Computed values

r²SCAN gives Ti6N7 in P-3m1 a volume of 9.5 Å³ per atom.

r²SCAN predicts that NTi2Zn2 in #164 has a density of 6.00 g/cm³, an energy above competing phases of 23 meV/atom, a cohesive energy of 4.36 eV/atom and a states at Fermi level of 0.40 per eV per atom.

r²SCAN+rVV10 gives Co2CuRhTe6 in #162 a volume of 21.5 Å³ per atom.

r²SCAN predicts that a dilute Cu solute in Ta2BN in Cmcm has a heat of solution of Cu of 1.48 eV, a heat of solution of Cu at saturation of 1.48 eV, a change of volume by one atom of Cu of -0.2 Å³ and an excess of the heat at saturation over that from the element of 0.00 eV.